[ωB97M-V//ωB97X-D3(BJ)] reactant-side complex (gas-phase protolysis, SiCl2(OH)2 + H2O → SiCl(OH)3 + HCl), 2S+1 = 1 (remark: not checked against measurements): relative enthalpy ΔH at 298 K (isolated reactants taken as zero) = -30.1 kJ/mol
[r2SCAN-D4//ωB97X-D3(BJ)] product complex of the gas-phase abstraction Ti(CH3)2Cp2 + O → Ti(CH2)(CH3)Cp2 + OH, multiplicity = 3 (remark: not checked against measurements): relative enthalpy ΔH at 298 K (isolated reactants taken as zero) = -72.3 kJ/mol
[ωB97M-V//ωB97X-D3(BJ)] pre-reaction complex of the gas-phase insertion CuCl + SiHCl → Cu(SiHCl2), 2S+1 = 1 (remark: not checked against measurements): relative enthalpy ΔH at 298 K (isolated reactants taken as zero) = -164.5 kJ/mol
[ωB97M-V//ωB97X-D3(BJ)] reactant complex of the gas-phase ligand exchange PtH(MeCp)(CH3)2 + AlH3 → PtH2(MeCp)(CH3) + AlH2(CH3), 2S+1 = 1 (remark: not checked against measurements): relative enthalpy ΔH at 298 K (isolated reactants taken as zero) = -58.2 kJ/mol
[r2SCAN-D4//ωB97X-D3(BJ)] encounter complex for gas-phase conversion of NbH3F2 and AlH3 into NbH4F and AlH2F by ligand exchange, 2S+1 = 1 (remark: not checked against measurements): relative enthalpy ΔH at 298 K (isolated reactants taken as zero) = -122.0 kJ/mol
[PW6B95-D3(BJ)//ωB97X-D3(BJ)] the product complex of the gas-phase protolysis Ru(MeCp)2 + N2H4 → Ru(NH2NH)(MeCp) + MeCpH, singlet; MeCpH: 1-methylcyclopentadiene (remark: not checked against measurements): relative enthalpy ΔH at 298 K (isolated reactants taken as zero) = 129.0 kJ/mol
[r2SCAN-D4//ωB97X-D3(BJ)] ligand-exchange intermediate for RuF5(g) + SiH2I2(g) → RuF4I(g) + SiH2FI(g), multiplicity 4, sole reacting bonds old Ru-F and new Si-F (remark: not checked against measurements): relative enthalpy ΔH at 298 K (isolated reactants taken as zero) = -27.0 kJ/mol
[r2SCAN-D4//ωB97X-D3(BJ)] reactant complex of the gas-phase ligand exchange In(CH3)3 + Si(CH3)3(N(CH3)2) → In(N(CH3)2)(CH3)2 + Si(CH3)4, 2S+1 = 1 (remark: not checked against measurements): relative enthalpy ΔH at 298 K (isolated reactants taken as zero) = -65.9 kJ/mol
[PBE0-D3(BJ)//ωB97X-D3(BJ)] complex between the products Pt(CH3O)3F3 and HF of the gas-phase Pt(CH3O)2F4 + CH3OH protolysis, multiplicity = 3 (remark: not checked against measurements; strong spin-orbit coupling is left out): relative enthalpy ΔH at 298 K (isolated reactants taken as zero) = -67.0 kJ/mol
[PBE0-D3(BJ)//ωB97X-D3(BJ)] reactant complex of the gas-phase ligand exchange NiCl2 + SiH3N(CH3)2 → Ni(N(CH3)2)Cl + SiH3Cl, multiplicity = 3 (remark: not checked against measurements): relative enthalpy ΔH at 298 K (isolated reactants taken as zero) = -118.1 kJ/mol
[PW6B95-D3(BJ)//ωB97X-D3(BJ)] reactant-side complex (gas-phase protolysis, Ti(OH)3Cl + H2O → Ti(OH)4 + HCl), 2S+1 = 1 (remark: not checked against measurements): relative enthalpy ΔH at 298 K (isolated reactants taken as zero) = -34.4 kJ/mol
[ωB97M-V//ωB97X-D3(BJ)] reactant complex (RC) of Sb(N(CH3)2)3 + CH3OH → Sb(N(CH3)2)2(CH3O) + HN(CH3)2, a gas-phase protolysis, 2S+1 = 1 (remark: not checked against measurements): relative enthalpy ΔH at 298 K (isolated reactants taken as zero) = -26.7 kJ/mol
[r2SCAN-D4//ωB97X-D3(BJ)] product complex of the gas-phase abstraction Sb(N(CH3)2)3 + O → Sb(CH3NCH2)(N(CH3)2)2 + OH, multiplicity = 3 (remark: not checked against measurements): relative enthalpy ΔH at 298 K (isolated reactants taken as zero) = -251.2 kJ/mol
[r2SCAN-D4//ωB97X-D3(BJ)] the reactant complex of the gas-phase oxidative addition Rh(acac) + HF → RhH(acac)F, triplet; acac: acetylacetonate (remark: not checked against measurements; a ground state's spin is unsure): relative enthalpy ΔH at 298 K (isolated reactants taken as zero) = -51.2 kJ/mol
[PBE0-D3(BJ)//ωB97X-D3(BJ)] reactant complex of the gas-phase abstraction Ti(N(CH3)2)2Cl2 + H → Ti(N(CH3)2)2Cl + HCl, doublet state (remark: not checked against measurements): relative enthalpy ΔH at 298 K (isolated reactants taken as zero) = -25.6 kJ/mol
[PBE0-D3(BJ)//ωB97X-D3(BJ)] reactant complex of the gas-phase silylation Hf(N(CH3)2)3Cp + SiH4 → Hf(N(CH3)2)2(SiH3)Cp + HN(CH3)2, 2S+1 = 1 (remark: not checked against measurements): relative enthalpy ΔH at 298 K (isolated reactants taken as zero) = -5.7 kJ/mol
[PW6B95-D3(BJ)//ωB97X-D3(BJ)] the reactant complex of the gas-phase protolysis Ta(CH3)3Cl2 + CH3OH → Ta(CH3O)(CH3)3Cl + HCl, singlet (remark: not checked against measurements): relative enthalpy ΔH at 298 K (isolated reactants taken as zero) = -29.1 kJ/mol
[PBE0-D3(BJ)//ωB97X-D3(BJ)] reactant-side complex (gas-phase protolysis, WOF4 + CH3CH2OH → WO(CH3CH2O)F3 + HF), 2S+1 = 1 (remark: not checked against measurements): relative enthalpy ΔH at 298 K (isolated reactants taken as zero) = -83.0 kJ/mol
[PBE0-D3(BJ)//ωB97X-D3(BJ)] ligand-exchange intermediate for MoHCl3(g) + AlH3(g) → MoH2Cl2(g) + AlH2Cl(g), 2S + 1 = 3, old and new bonds coexisting (remark: not checked against measurements): relative enthalpy ΔH at 298 K (isolated reactants taken as zero) = -122.0 kJ/mol
[PBE0-D3(BJ)//ωB97X-D3(BJ)] intermediate of the gas-phase silylation Ir(acac)(CO)2 + Si2Cl6 → Ir(SiCl3)(CO)2 + SiCl3OC(CH3)(CHC(CH3)(O)), singlet, whose only reacting bonds are the old Ir-O and the new Ir-Si, off the path; acac: acetylacetonate (remark: not checked against measurements): relative enthalpy ΔH at 298 K (isolated reactants taken as zero) = -104.6 kJ/mol
[r2SCAN-D4//ωB97X-D3(BJ)] product complex formed when Zr(N(CH3)2)4 is silylated by Si2H6 in the gas phase to Zr(N(CH3)2)3(SiH3) and SiH3N(CH3)2, 2S+1 = 1 (remark: not checked against measurements): relative enthalpy ΔH at 298 K (isolated reactants taken as zero) = 4.1 kJ/mol
[ωB97M-V//ωB97X-D3(BJ)] gas-phase NbH3F2 + SiH4 ligand-exchange product complex before dissociation into NbH4F and SiH3F, 2S+1 = 1 (remark: not checked against measurements): relative enthalpy ΔH at 298 K (isolated reactants taken as zero) = 13.4 kJ/mol
[r2SCAN-D4//ωB97X-D3(BJ)] the reactant complex of the gas-phase oxidative addition Rh(C2H4)Cp + HF → RhH(C2H4)CpF, singlet (remark: not checked against measurements): relative enthalpy ΔH at 298 K (isolated reactants taken as zero) = -32.6 kJ/mol
[ωB97M-V//ωB97X-D3(BJ)] reactant-side complex (gas-phase protolysis, AlF3 + HBr → AlBrF2 + HF), 2S+1 = 1 (remark: not checked against measurements): relative enthalpy ΔH at 298 K (isolated reactants taken as zero) = -45.3 kJ/mol